DFT results

At the LDA level, V3Mo (P4/mmm) shows a N(E) within ~0.2 eV of E_F of 1.391 states/eV per atom and a mean Fermi velocity ⟨v_F⟩ of 3.895 10⁵ m/s.
According to WC, Ni5Pt (#123) has a N(E) within ~0.2 eV of E_F of 1.673 states/eV per atom, a spin polarisation of the electronic states near the Fermi level of -74.46 % and a highest spin moment of any atom of 0.708 μ_B.
At the PBEsol level, TiIr (Cmcm) shows a N(E) within ~0.2 eV of E_F of 0.870 states/eV per atom, a Voigt–Reuss–Hill shear modulus of 87.11 GPa, a VRH-averaged elastic modulus E of 233.9 GPa, a Poisson's ratio (Voigt–Reuss–Hill average) of 0.343, a polycrystalline P-wave velocity of 5.162 km/s and a transverse sound velocity v_t of the polycrystalline aggregate of 2.525 km/s.
According to optB86b-vdW, Zn2In (#139) has a N(E) within ~0.2 eV of E_F of 0.291 states/eV per atom.
According to LDA, Zn2Ag2Y (#139) (-2.4% (110) biaxial strain) has a N(E) within ~0.2 eV of E_F of 0.554 states/eV per atom.
At the PBEsol level, CuAg2Mo2 (#107) (under uniaxial strain of +2.4% in the [001] direction, other dimensions fixed) shows a N(E) within ~0.2 eV of E_F of 0.712 states/eV per atom, an energy difference ΔE with respect to the unstrained lattice of 5.676 meV per atom and a uniaxial stress σ (positive in tension) of 4.989 GPa.
According to MS2, HfTiZnCu (P4mm) has a N(E) within ~0.2 eV of E_F of 0.373 states/eV per atom and a mean Fermi velocity ⟨v_F⟩ of 4.610 10⁵ m/s.
At the PBEsol level, Nb3Mo5 (#123) shows a N(E) within ~0.2 eV of E_F of 0.487 states/eV per atom, a Voigt–Reuss–Hill shear modulus of 102.8 GPa, a VRH-averaged elastic modulus E of 270.4 GPa, an elastic stiffness constant C11 of 439.5 GPa, an elastic stiffness constant C12 of 143.0 GPa and an elastic stiffness constant C13 of 152.9 GPa.